Q: What does vdW-DF give for MgCd2Sn2Se5 in Cm?
A: The DOS within ~0.4 eV of E_F is 0.054 states/eV per atom.

Task: estimate the r²SCAN+rVV10 result for tetragonal Ti₂Ir₂Co₂ZnAl in P4̄m2.
Answer: DOS within ~0.4 eV of E_F 0.324 states/eV per atom, spin polarisation of the electronic states near the Fermi level 59.55 % and largest local spin magnetic moment μ_spin 1.062 μB

Task: estimate the HSE result for Zn(Cu) in cubic ErAuCu₄ in F4̄3m (x_Zn = 25%) (remark: doubtful: the cells may be in different spin or electronic states, so their differences needn't come from the stated change).
Answer: DOS within ~0.4 eV of E_F 0.331 states/eV per atom, spin polarisation of the electronic states near the Fermi level -2.23 %, total magnetization of the cell 3.026 μB and largest local spin magnetic moment μ_spin 3.022 μB

Task: estimate the GGA-PBEsol result for Hf(Sc) in tetragonal ScCu₆Si₂ in P4/mmm (substituted fraction x = 1/4).
Answer: DOS within ~0.4 eV of E_F 0.339 states/eV per atom

Q: What does GGA-PBEsol give for Sr2AgGa3 in Fmmm?
A: The DOS within ~0.4 eV of E_F is 0.591 states/eV per atom.

Task: estimate the r²SCAN+rVV10 result for v(N)× (next to 6 Ti) in rhombohedral Zr₂Ti₂CrN₅ in R3m (simulation box of 40 atoms).
Answer: DOS within ~0.4 eV of E_F 0.352 states/eV per atom, spin polarisation of the electronic states near the Fermi level -5.99 %, total magnetization of the cell 9.021 μB and largest local spin magnetic moment μ_spin 2.421 μB

Q: What does HSE give for Mn substituting for Ni in NiAl3 in Pnma (1 in 8)?
A: The DOS within ~0.4 eV of E_F is 0.257 states/eV per atom.

Q: What does WC give for tetragonal ZrTa₃C₄ in I4/mmm?
A: The DOS within ~0.4 eV of E_F is 0.299 states/eV per atom.

Task: estimate the r²SCAN result for La7Ir3 in P63mc.
Answer: DOS within ~0.4 eV of E_F 1.020 states/eV per atom

Task: estimate the HSE result for a neutral Ta vacancy (14-fold site) in Ta3Ru4Cu in Pmmm (32-atom cell).
Answer: DOS within ~0.4 eV of E_F 0.359 states/eV per atom

Task: estimate the SCAN result for Lu(Pd) (site 1 of 2) in D022 Pd₃In (x_Lu = 16.7%).
Answer: DOS within ~0.4 eV of E_F 0.399 states/eV per atom

Q: What does SG4 give for cubic PtCu₃ in Pm3̄m?
A: The DOS within ~0.4 eV of E_F is 0.506 states/eV per atom.

Task: estimate the r²SCAN+SOC result for Ru(Ir) in NiAs-type IrSb (substituted fraction x = 1/24).
Answer: DOS within ~0.4 eV of E_F 0.488 states/eV per atom

Task: estimate the GGA-PBEsol result for Sr(Mg)× in tetragonal SrMg₂Rh₂ in P4/mbm (simulation box of 30 atoms).
Answer: DOS within ~0.4 eV of E_F 0.441 states/eV per atom

Q: What does GGA-PBEsol give for tetragonal Sr₂MnO₃Cl in P4/nmm?
A: The DOS within ~0.4 eV of E_F is 0.184 states/eV per atom, the spin polarisation of the electronic states near the Fermi level is 94.46 % and the largest local spin magnetic moment μ_spin is 3.249 μB.

Q: What does MN15-L give for v(Ag)× in tetragonal Ba₃MgAg₂ in P4/mmm (simulation box of 24 atoms)?
A: The DOS within ~0.4 eV of E_F is 1.045 states/eV per atom.